Within PET-OMat-S (machine-learned potential), a boron substitutional on carbon (next to 3 Nb and 3 W) in ordered Ta1.5Nb1.5WC2 (P3m1) (sublattice concentration 1/16) is found to have a substitution energy of 0.04 eV. Ti3Ru(010) surface (Immm) (6.7 Å thin film) was studied in PBEsol, where its work function equals 4.51 eV. A tungsten substitutional on titanium in tetragonal magnesium orthotitanate (sublattice concentration 1/4) was studied in PBEsol+U, where its net spin moment of the cell equals 2 μB and its largest spin moment on one atom equals 0.600 μB. A zirconium substitutional on tantalum (site 1 of 2) in Ta2MoAlN2 (P2_1/m) (sublattice concentration 1/8) was studied in HSE06, where its density of states within about 0.4 eV of the Fermi level equals 0.247 states/eV per atom. Within PBEsol, NbCo3Al2(101) surface (P4/mmm) (10.6 Å thin film) is found to have a density of states within about 0.2 eV of the Fermi level of 0.711 states/eV per atom. Within r2SCAN, Zr substituting for Ti (next to 8 Ti and 4 Zn) in Ti4AuZn (P4/mmm) (1 in 16) is found to have a density of states within about 0.4 eV of the Fermi level of 0.681 states/eV per atom. Within PBEsol+SOC, an yttrium substitutional on ruthenium in SrRu2O6 (P-31m) (x_Y = 16.7%) (remark: doubtful: the moment doesn't fit the electron count, so bands are partly filled on this k-mesh) is found to have a net spin moment of the cell of 1.228 μB, a largest spin moment on one atom of 1.178 μB and a largest orbital moment on one atom, in size of 0.062 μB. Within r2SCAN+rVV10, Sn substituting for Ga in Na3GaI4 (I4/mmm) (1 in 4) (remark: doubtful) is found to have a net spin moment of the cell of 0.333 μB and a largest spin moment on one atom of 0.156 μB. Within PBEsol, a neutral scandium-on-yttrium antisite (site 1 of 2) in La12Y3Sc (P4/mmm) (32-site supercell) is found to have a density of states within about 0.4 eV of the Fermi level of 1.465 states/eV per atom. Within HSE06, a gold substitutional on mercury (site 3 of 3) in ordered Hg0.375Zn0.625S0.75Se0.25 (P3m1) (sublattice concentration 1/9) (remark: doubtful: a missing or small moment may come from starting with too little spin, or none) is found to have a theoretical widest gap near the Fermi level of 0.599 eV and a theoretical gap between filled and empty levels of 0.000 eV. Within r2SCAN+D3(BJ)-ATM+SOC, the (001) surface of KGaH2 (Cmcm) (4.5 Å film) is found to have an ionization energy of 3.32 eV. Within PBEsol, Mg4AlSn (P4/mmm) is found to have a lowest optical phonon at the zone centre (negative if imaginary) of 96.74 cm⁻¹. Within r2SCAN, the (110) surface of Ta2Nb5 (I4/mmm) (6.9 Å film) is found to have a mean distance to the nearest neighbour of 2.793 Å, a distance between the film's outermost nuclei of 4.618 Å and a shortest distance between two atoms of 2.769 Å. Within r2SCAN, GaAl3As2SbP (Pm) is found to have a bulk modulus of 72 GPa. Within PBEsol, a titanium substitutional on vanadium in a sheet of VSe5 (sublattice concentration 1/6) (remark: doubtful) is found to have a work function of 4.55 eV. Within PBEsol, Ir2AuZn3 (P2/m) (remark: doubtful: it relaxed to a cell whose proportions differ from the given one's by over 8%) is found to have a bulk modulus of 205 GPa. A sulfur substitutional on nitrogen in Ti4ZnInN2 (P-6m2) (sublattice concentration 1/8) was studied in r2SCAN, where its substitution energy equals 2.21 eV. Within vdW-DF3-opt2, a bromine substitutional on fluorine (3-fold site) in barium hexafluorozirconate (Cmme) (sublattice concentration 1/24) (remark: doubtful: it includes the strain energy of another functional's geometry) is found to have a substitution energy of 3.72 eV. Within r2SCAN+SOC, ScW (P4/nmm) is found to have a density of states within about 0.2 eV of the Fermi level of 0.762 states/eV per atom and a mean Fermi velocity of 3.288 10⁵ m/s. Cs2BeO2 (C2/m) was studied in HSE06, where its theoretical widest gap near the Fermi level equals 3.811 eV and its theoretical gap between filled and empty levels equals 3.811 eV. Within r2SCAN, Pt8AgAu (P2/m) is found to have a volume of 15.6 Å³ per atom. Within HSE06, Y2PtNi3Si4 (P-4m2) is found to have a density of states within about 0.4 eV of the Fermi level of 0.364 states/eV per atom. Within HSE06, PdAu3In(110) surface (Cmcm) (8.0 Å thin film) is found to have a density of states within about 0.2 eV of the Fermi level of 0.304 states/eV per atom. Within PBEsol, a mercury substitutional on gallium (next to 1 Ga and 3 Ir) in Sc3IrGa3 (C2/m) (sublattice concentration 1/18) (remark: doubtful: it relaxed to a cell whose proportions differ from the given one's by over 8%) is found to have a density of states within about 0.4 eV of the Fermi level of 0.671 states/eV per atom. WAlO4(110) surface (C2/m) (4.8 Å thin film) was studied in r2SCAN+rVV10, where its ionization energy equals 5.16 eV. Within PET-OMAD-S (machine-learned potential), CaIrGaAl (C2/m) is found to have a lowest optical phonon at the zone centre (negative if imaginary) of 73.67 cm⁻¹. The (100) surface of RhCo8 (I4/mmm) (7.5 Å film) was studied in PBEsol, where its magnetic moment equals 1.62 μB per atom. Within HSE06, NdIrP (I41md) is found to have a theoretical band gap of 0.00 eV. KTlSe2 (I4/mcm) was studied in r2SCAN-L, where its theoretical widest gap near the Fermi level equals 1.264 eV and its theoretical gap between filled and empty levels equals 1.264 eV. Within SOGGA, LaNiSnSi(001) surface (Cmcm) (4.3 Å thin film) (remark: doubtful: it includes the strain energy of another functional's geometry) is found to have a surface energy of 1.40 J/m². Within HSE06, Li2NiO3(010) surface (C2/m) (8.4 Å thin film) (remark: doubtful: differences from other cells or methods may come from unequal k-meshes, smearings or other settings) is found to have a theoretical band gap of 1.25 eV. AgCu6(11-20) surface (R-3) (10.2 Å thin film) was studied in HSE06, where its work function equals 4.27 eV.